Calculated properties

With r2SCAN+U, at 300 K with vibrations, we obtain for LiNi2FeO4 [I4/mmm, tetragonal] a mean atomic volume at T = 300 K including lattice vibrations from r2SCAN with a Hubbard U correction of 9.11 A^3/atom.